- β-gallium(III) oxide, copper dopant on a gallium site (Cu_{Ga}), charge +1, spin 3/2, on the Ga site with 6 O at a mean 2.00 Å, about Cs symmetry, nucleus: O with 3 Ga at 1.86 to 2.08 Å and 1 Cu at 2.03 Å, 2.03 Å from the atom with the most spin, mean of 2 alike: r2SCAN on HSE06 geometries (remark: in a test radical the isotropic part was over 25% off the all-electron value) isotropic ¹⁷O HFCC -17.2 MHz, anisotropic ¹⁷O hyperfine coupling constant b (A∥ = a + 2b) -7.97 MHz